Calculated properties

crystal  symmetry  method  result
Sn3AgRh4La2  P-4m2  r2SCAN  5d-projected electron count per La site in the occupied bands 2.0; La 5d-band center vs. EF (occupied states) -2.43 eV; 4f-projected electron count per La site in the occupied bands 0.2; La 4f-band center vs. EF (occupied states) -1.67 eV; 4d-projected electron count per Rh site in the occupied bands 8.5; Rh 4d-band center vs. EF (occupied states) -2.27 eV
AlAu6Ba2Ge  Immm  r2SCAN  ρλ figure of merit along the worst transport axis 23.0 ×10⁻¹⁶ Ω m²
KSO2Cl  P21  r2SCAN with spin–orbit coupling  spin-splitting energy ΔE (VB) 8 meV; spin-splitting energy ΔE (CB) 2 meV
GaNaSeS  Cc  r2SCAN+rVV10  band center ε_3p − E_VBM of occupied S states -2.05 eV
SnMg2Br6  P-31m  r2SCAN+rVV10  Vzz at the Br nucleus -5.12 ×10²¹ V/m²; EFG asymmetry parameter η at the Br site 0.00; magnitude of the Br quadrupole coupling constant 38.2 MHz; highest Br NQR frequency 19.1 MHz
CaAu2GeS4  I222  r2SCAN+rVV10  average electron effective mass 0.31 m_0
AuNiNb2  P4/mmm  r2SCAN  Bader volume averaged over Nb sites 14.4 Å^3; Bader volume averaged over Ni sites 13.6 Å^3; Bader volume averaged over Au sites 20.5 Å^3
ScPd2Sn2  Pmmn  r2SCAN  ρλ figure of merit along the worst transport axis 51.3 ×10⁻¹⁶ Ω m²